Compound & Symmetry & Case & Functional & Remark & Result \\
\hline
CsSnFBr2 & P21/m & at 3 GPa & MACE-MPA-0 (machine-learned potential) & - & min. optical phonon freq. at Γ (imag. as negative) 31.94 cm-1 \\
Pt2SeS & Fmmm & - & GGA-PBEsol & - & min. optical phonon freq. at Γ (imag. as negative) 66.77 cm-1 \\
rhombohedral Cd$_{4}$Zn$_{3}$S$_{5}$Te$_{2}$ & No. 160 & (0001) biaxial strain, ε = -0.5% & r²SCAN & - & min. optical phonon freq. at Γ (imag. as negative) 17.32 cm-1 \\
orthorhombic ordered Sn$_{0.4}$Ge$_{0.6}$ & No. 74 & - & GGA-PBEsol & metallic, and in good metals electrons carry most of the heat; the lattice part leaves out scattering by electrons, so may be too high & min. optical phonon freq. at Γ (imag. as negative) 37.36 cm-1; directionally averaged lattice thermal conductivity κ$_{L}$ at 300 K 14.98 W m⁻¹ K⁻¹; average lattice thermal conductivity of the isotopically pure crystal at 300 K 15.85 W m⁻¹ K⁻¹ \\
monoclinic YHTeSe & No. 6 & - & PET-MAD-S 1.6+D3(BJ) (machine-learned potential) & - & min. optical phonon freq. at Γ (imag. as negative) 39.62 cm-1 \\
tetragonal ordered MgSe$_{0.25}$Te$_{0.75}$ & No. 121 & - & GGA-PBEsol & - & min. optical phonon freq. at Γ (imag. as negative) 54.43 cm-1; mean clamped-ion dielectric constant 5.437; zero-frequency electronic refractive index (directional average) 2.332; signed birefringence (n$_{ε}$ − n$_{ω}$) 0.004 \\
CaInO2Br & C2/m & - & r²SCAN & - & min. optical phonon freq. at Γ (imag. as negative) 57.66 cm-1 \\
hcp Ag & P63/mmc & -2% biaxial strain in the (11-20) plane & HSE & - & min. optical phonon freq. at Γ (imag. as negative) 71.89 cm-1 \\
Cu3PO4 & P-43m & - & GGA-PBEsol & - & min. optical phonon freq. at Γ (imag. as negative) -118.8 cm-1 \\
monoclinic gadolinium orthotantalate & No. 13 & (001) biaxial strain, ε = +2% & PET-OMat-S (machine-learned potential) & - & min. optical phonon freq. at Γ (imag. as negative) 83.01 cm-1 \\
SrNiSeO6 & P312 & at 4 GPa & r²SCAN & - & min. optical phonon freq. at Γ (imag. as negative) 137.4 cm-1; mean clamped-ion dielectric constant 5.004; zero-frequency electronic refractive index (directional average) 2.237 \\
monoclinic ordered Ge$_{0.25}$Si$_{0.75}$ & No. 10 & (010) biaxial strain, ε = -0.5% & GGA-PBEsol & - & min. optical phonon freq. at Γ (imag. as negative) 68.91 cm-1 \\
tetragonal Ta$_{2}$Au$_{3}$ & No. 129 & - & MACE-MPA-0 (machine-learned potential) & - & min. optical phonon freq. at Γ (imag. as negative) 39.39 cm-1 \\
BaMgCu2P2 & P-3m1 & +0.5% biaxial strain in the (11-20) plane & GGA-PBEsol & - & min. optical phonon freq. at Γ (imag. as negative) 78.84 cm-1 \\
monoclinic indium orthoniobate & - & - & HSE12s+SOC & - & min. optical phonon freq. at Γ (imag. as negative) 124.5 cm-1 \\
orthorhombic ordered Al$_{0.8}$Ga$_{0.2}$N & No. 71 & (001) biaxial strain, ε = -2.4% & r²SCAN & - & min. optical phonon freq. at Γ (imag. as negative) 179.4 cm-1; mean clamped-ion dielectric constant 5.027; zero-frequency electronic refractive index (directional average) 2.242 \\